crystal; functional; ΔH_rxn at 298 K [kJ mol⁻¹]
gas-phase abstraction Al(CH3CH(CH3)O)(CH3)2 + OH → Al(CH3C(CH3)O)(CH3)2 + H2O; PBE0-D3(BJ)//ωB97X-D3(BJ); -111.2